Crystal & Case & Theory & Remark & E$_{a}$,des of the gaseous product at 250 °C (Arrhenius) [eV] & log10[k$_{des}$(product) (s⁻¹)] at 250 °C \\
\hline
amorphous HfO$_{2}$ with 6.7 OH per 100 Å² of surface & reaction [C2H5O]* + Hf(NEtMe)4 → NEtMe* + [C2H5O]Hf(NEtMe)3 (Hf(NEtMe)4 = tetrakis(ethylmethylamido)hafnium) at a full inhibitor layer of ethanol (bound by EtOH + OH* → C2H5O* + H2O; 5.9 per nm²), less one molecule per cell,, 1.19 nm² slab cell, gas phase at 10 Pa & transition-state theory on HSE06-D3(BJ)//r2SCAN+rVV10 & not checked against measurements; one patch of a glass that a learned potential made; the separated products may be too high; with estimated vibrations & 0.90 & 10.8 \\
SiO$_{2}$(101) (α-cristobalite, NH$_{2}$ coverage 4.9 nm⁻²) & reaction N-H* + MoOCl4 → N-MoOCl3* + HCl, 1.63 nm² slab cell, gas phase at 10 Pa & transition-state theory on HSE06-D3(BJ)//r2SCAN+rVV10 & not checked against measurements; the adsorbed by-product has given its proton to another atom; the slab has a lower form; the surface is metastable, as it has a lower form & 0.92 & 7.6 \\